Simulation summary

compound	symmetry	theory	DOS within ~0.2 eV of E_F [states/eV per atom]
hexagonal ZnZrPd2	P63/mmc, No. 194	DFT-LDA	0.519